Computed values

| Formula | Case | Theory | Remark | Most stable defect charge state with the Fermi energy at the valence-band maximum of GaN [e] | Thermodynamically stable charge state at E<sub>F</sub> = E<sub>CBM</sub> in GaN [e] |
|---|---|---|---|---|---|
| V_N–O complex near the Si<sub>3</sub>N<sub>4</sub>/polar GaN interface | a-Si<sub>3</sub>N<sub>4</sub>/GaN(0001) Ga-face, interface 1, 1.5 Å into the a-Si<sub>3</sub>N<sub>4</sub> | r²SCAN | one site in one model; shallow levels aren't counted; the defect moves or rebonds away from this site | 1 | -1 |